Task: estimate the r2SCAN on HSE06 geometries result for Au_{Si} in 4H-carborundum in P63mc (4H polytype, charge +1, spin 1, on the hexagonal site of Si, about Cs symmetry, nucleus: C with 3 Si at 1.86 Å and 1 Au at 2.12 Å, 3.47 Å from the atom with the most spin) (remark: the ground state is unsure; in a test radical the isotropic part was over 25% off the all-electron value).
Answer: ¹³C isotropic hyperfine parameter a_iso 29.9 MHz and axial component b of the carbon-13 hyperfine tensor (A∥ = a + 2b) 17.2 MHz